Crystal & Space group & Case & Theory & Remark & Result \\
\hline
rubidium lanthanum tungstate (RbLaW$_2$O$_8$) & C2/m, #12 & W-on-La antisite defect & DD-RSH-CAM & - & (0/−2) transition level above the valence band 4.97 eV; (0/−2) transition level below the conduction band 1.73 eV; (−2/−3) triple acceptor level above the valence band 5.81 eV; (−2/−3) triple acceptor level below the conduction band 0.89 eV \\
zincblende cuprous chloride & - & (110) surface, a half-occupied layer of CuCl termination above CuCl & r2SCAN & - & outward displacement of the outermost Cu atoms relative to the slab centre -0.90 angstrom; outward displacement of the outermost Cl atoms relative to the slab centre 0.19 angstrom \\
Sr5CaAl2O8F2 & Fmm2 & Li on Sr's site, site 8d at 0.17 0 0.34 & r²SCAN with HSE06 band edges & further charges may be stable & unpaired-spin count for q = +3 0.00; unpaired-spin count for q = 0 1; unpaired-spin count for q = -1 0.00 \\
Mg$_3$CdTe$_4$ & P$\bar{4}$3m, #215 & F-on-Te substitution & HSE06 & - & (+1/−1) transition level above the valence band 1.97 eV; (+1/−1) transition level below the conduction band 0.79 eV \\
tellurium trioxide (TeO$_3$) & R$\bar{3}$c, #167 & Cu in an interstitial position & HSE06 & further charges may be stable & (+3/+2) triple donor level above the valence band 0.61 eV; (+3/+2) triple donor level below the conduction band 2.32 eV; (+2/+1) double donor level above the valence band 2.59 eV; (+2/+1) double donor level below the conduction band 0.34 eV \\
Ba$_4$Zr$_3$O$_{10}$ & I4/mmm, #139 & N-on-O substitution, site 4c at 0 0.5 0 & r²SCAN with HSE06 band edges & further charges may be stable & unpaired-spin count for q = +3 2; unpaired-spin count for q = +2 1; unpaired-spin count for q = 0 1; unpaired-spin count for q = -1 0.00 \\
Sr2ZnSbP & P21/m & Al on Zn's site & r²SCAN+rVV10 with HSE06 band edges & - & (+1/0) donor level above the valence band 0.70 eV; donor ionization energy (+1/0) 0.29 eV \\
HfZrO4 & Pc & La on Zr's site next to Ti on Hf's site, an ordered alloy & HSE06 & - & acceptor ionization energy (0/−1) 0.86 eV; (0/−1) acceptor level below the conduction band 4.72 eV; (−1/−2) double acceptor level above the valence band 3.90 eV; (−1/−2) double acceptor level below the conduction band 1.68 eV; (−2/−3) triple acceptor level above the valence band 5.30 eV; (−2/−3) triple acceptor level below the conduction band 0.28 eV \\
YCuTeS & P21/c & interstitial H, in the growth that favours it most & r²SCAN with HSE06 band edges & - & formation energy at the VBM for charge state +1 1.33 eV; formation energy at the VBM for charge state 0 1.80 eV; formation energy at the VBM for charge state -1 2.40 eV \\
LaYSe$_3$ & Pnma, #62 & (001) surface, Y termination above Se & r²SCAN+rVV10 & - & specific surface energy 1.0 J/m2 \\
M-yttrium tantalate & C2/c, #15 & N-on-O substitution, site 8f at 0.24 0.47 0.21 & r²SCAN with HSE06 band edges & - & (+3/+2) triple donor level above the valence band 0.97 eV; (+3/+2) triple donor level below the conduction band 4.75 eV; acceptor ionization energy (0/−1) 1.90 eV; (0/−1) acceptor level below the conduction band 3.82 eV \\
GdBe$_{13}$ & Fm$\bar{3}$c, #226 & (110) surface, Be termination above 2 Be & r2SCAN & - & WF 5.2 eV \\
Zn$_2$Sn$_2$Sb$_3$As & C2, #5 & (100) surface, a half-occupied layer of Sb termination above ZnSn & r²SCAN+rVV10 & - & directionally averaged tensile surface stress 0.9 N/m \\
BiInSe3 & R3m & N on Se's site, site 3a at 0 0 0.39 & HSE06 & - & acceptor ionization energy (0/−1) 0.00 eV; (0/−1) acceptor level below the conduction band 1.22 eV \\
NiC$_6$N$_2$H$_4$Br$_2$ & Pmc2$_1$, #26 & (010) surface, H (out of HBr) termination above C (out of 3 C), H, H, 2 C (out of 3 C), Br (out of HBr) and CN & r²SCAN+rVV10 & - & outward displacement of the outermost H atoms relative to the slab centre -0.02 angstrom \\
orthorhombic lead dibromide & - & (101) surface, Br termination above Pb & r²SCAN+rVV10 & - & specific surface energy 0.3 J/m2 \\